Formula	Symmetry	Case	Theory	Remark	Result
rhombohedral Sb2Te3	R-3m	In on Sb's site, with the pure elements as reservoirs	rev-vdW-DF2 with HSE06 band edges	an unsure finite-size correction; not checked against measurements	defect formation energy at mid-gap -0.33 eV; lowest-formation-energy charge state at midgap 0.00 e
amorphous Al₂O₃ bearing 7.2 OH per nm², with adsorbed SF₄	-	coverage 0.90 per nm², reacted: split into SOF2 (with O from the surface, unbound), HF (with H from the surface, unbound) and F (on Al), 2 S-F bonds opened	r2SCAN+rVV10	not checked against measurements; one small patch, and a learned potential made the glass; the surface is metastable, as it has a lower form; other products may be lower	reactive adsorption energy from the gas (negative if exothermic) -2.91 eV